Computed values

cubic O₂Ti in #225
functional: PW91
remark: doubtful: it includes the strain energy of another functional's geometry
ΔE relative to C2/m: 307.1 meV atom⁻¹

6H-CSi in #186, initial space group P63mc
functional: PET-OMat-S (machine-learned potential)
ΔE relative to C2/m: -725.0 meV atom⁻¹

MgZnO2 in P3m1
functional: LDA (VWN)
remark: doubtful: it includes the strain energy of another functional's geometry
ΔE relative to C2/m: 19.11 meV atom⁻¹

monoclinic HfO₄Zr in #14
functional: DFT-PBEsol
ΔE relative to C2/m: 19.54 meV atom⁻¹

CaIrO3-type Ga2O3 in Cmcm
functional: DFT-PBE
remark: doubtful: it includes the strain energy of another functional's geometry
ΔE relative to C2/m: 216.2 meV atom⁻¹

baddeleyite-type HfO₂
functional: BLYP
remark: doubtful: it includes the strain energy of another functional's geometry
ΔE relative to C2/m: -5.49 meV atom⁻¹

trigonal AlGaN₂ in #156
functional: DFT-r2SCAN
ΔE relative to C2/m: -194.8 meV atom⁻¹

cubic BaBiO₃ in #225
functional: DFT-r2SCAN
remark: doubtful: it includes the strain energy of another functional's geometry
ΔE relative to C2/m: 21.45 meV atom⁻¹